First-principles data

| crystal | space group | case | theory | remark | result |
|---|---|---|---|---|---|
| orthorhombic GeNi | Pnma | - | DFT-LDA | - | enthalpy of formation -0.3 eV/atom |
| IrMn₃ | P6₃/mmc | - | GGA-PBEsol | doubtful: it includes the strain energy of another functional's geometry | enthalpy of formation -0.2 eV/atom |
| R8 Si | - | point defect As(Si) (site 2 of 2), 3.12% As-doped | GGA-PBEsol | - | calculated energy of the lowest unoccupied state relative to the highest occupied state 0.000 eV |
| Co₃Ru₂Si₅ (110) | P4/mmm | thickness t = 6.1 Å | GGA-PBEsol | - | work function 4.9 eV |